ordered Ge₀.₁₂₅Sn₀.₈₇₅ in P-43m, no. 215, neutral germanium self-interstitial, 32 atoms/cell / PBE / density of states within about 0.4 eV of the Fermi level: 0.237 states/eV per atom
C15 ZrFe₂ in Fd-3m, no. 227, neutral vacancy on the iron sublattice, 24 atoms/cell / PBEsol / density of states within about 0.4 eV of the Fermi level: 1.023 states/eV per atom / spin polarisation near the Fermi level: -11.96 % / largest spin moment on one atom: 1.662 μB
In₆N₅P in P3m1, no. 156, tin at the indium position (site 1 of 6), Sn doping level: 5.56% / PBEsol / density of states within about 0.4 eV of the Fermi level: 0.065 states/eV per atom
InAlPSb in R3m, no. 160 / rSCAN / density of states within about 0.4 eV of the Fermi level: 0.387 states/eV per atom
TaNb3P4 in Pmm2, under -1.2% of biaxial strain in the (010) plane ({100} on the underlying tetragonal axes) / PBEsol (remark: doubtful: the average over energy may be far from the value at the Fermi level itself, and can even change the other way) / density of states within about 0.4 eV of the Fermi level: 0.219 states/eV per atom
Na₂NBr in P-6m2, no. 187, neutral vacancy on the sodium sublattice (next to 6 Br), 32 atoms/cell / PBEsol / density of states within about 0.4 eV of the Fermi level: 0.330 states/eV per atom
Hf₅C₃N₂ in C2/m, no. 12 / PBEsol / density of states within about 0.4 eV of the Fermi level: 0.229 states/eV per atom
intermetallic Pt₂Pd in P-3m1, no. 164, neutral palladium on the platinum site, 27 atoms/cell / PBE (remark: doubtful) / density of states within about 0.4 eV of the Fermi level: 1.575 states/eV per atom
Ta5NbC6 in P2/m / PBEsol / density of states within about 0.4 eV of the Fermi level: 0.317 states/eV per atom
Hf₂CN in C2/m, no. 12 / PBE / density of states within about 0.4 eV of the Fermi level: 0.207 states/eV per atom
Ti5CoIn2N2 in I4/mmm, Zr substituting for Ti (site 2 of 2), 20% Zr / r2SCAN (remark: not the ground state) / density of states within about 0.4 eV of the Fermi level: 0.690 states/eV per atom / spin polarisation near the Fermi level: -16.97 % / net spin moment of the cell: 2.81 μB / largest spin moment on one atom: 1.389 μB
MoGeSi in Cmcm, no. 63, tungsten at the molybdenum position, W doping level: 12.5% / optB88-vdW / density of states within about 0.4 eV of the Fermi level: 0.196 states/eV per atom
β-W-type Nb₃In / vdW-DF-C09 / density of states within about 0.4 eV of the Fermi level: 1.330 states/eV per atom
titanium molybdenum selenide (TiMoSe₄) in P-6m2, no. 187, niobium at the titanium position, Nb doping level: 11.1% / optB88-vdW / density of states within about 0.4 eV of the Fermi level: 0.340 states/eV per atom
ScCd3 in P63/mmc, neutral Cd interstitial, 24-atom cell / PBEsol / density of states within about 0.4 eV of the Fermi level: 0.513 states/eV per atom
Pt₄Ni₄Ge₃Si₅ in Pm, no. 6 / optB86b-vdW / density of states within about 0.4 eV of the Fermi level: 0.289 states/eV per atom